Task: estimate the GFN1-xTB (tight binding) result for tetragonal B2PAs (P-4m2).
Answer: bulk modulus 157 GPa

Task: estimate the rigid-ion Morse (force field) result for MgZnSnO4 (Imma).
Answer: bulk modulus 153 GPa

Q: What does MACE-MPA-0 (machine-learned potential) give for trigonal GeSi3C3Sn (P3m1) (remark: doubtful: it relaxed to a cell whose proportions differ from the given one's by over 8%)?
A: The bulk modulus is 117 GPa.

Task: estimate the PET-OMAD-S (machine-learned potential) result for cubic Mg3Sn (Pm-3m).
Answer: bulk modulus 51 GPa

Q: What does WC give for gamma-TiAl (P4/mmm)?
A: The bulk modulus is 120 GPa.
When TiAl (γ, P4/mmm) is measured, the bulk modulus is 111 GPa.

Q: What does LDA give for RuNiSi2 (P21)?
A: The bulk modulus is 241 GPa.

Task: estimate the PBE result for rutile germanium oxide.
Answer: bulk modulus 202 GPa
In the lab, it shows a bulk modulus of 257.6 GPa (rutile structure, 298 K, adiabatic).

Task: estimate the PET-OMat-S (machine-learned potential) result for trigonal ordered Cd0.5Hg0.5Se0.5Te0.5 (P3m1).
Answer: bulk modulus 37 GPa

Task: estimate the SevenNet-l3i5 (machine-learned potential) result for triclinic LiAuS2 (P-1) (ordering with P-1 symmetry, 64% of pairs unlike).
Answer: bulk modulus 16 GPa

Task: estimate the PET-OMat-S (machine-learned potential) result for tetragonal Co2ZrV2 (I4/mmm).
Answer: bulk modulus 155 GPa

Task: estimate the PET-OMat-S (machine-learned potential) result for tetragonal NaLi2CuZrSe4 (P-42m).
Answer: bulk modulus 25 GPa

Q: What does PET-MAD-S 1.6 (machine-learned potential) give for rhombohedral Ti4VC2N3 (R3m)?
A: The bulk modulus is 255 GPa.